GGA-PBEsol run on triclinic Hf2Pt2ZnHg (space group P-1) (remark: doubtful: the cell and its end members may not have kept one structure) finished: energy of mixing from HfPtZn and HfPtHg in the Cmcm structure = -10.31 meV/atom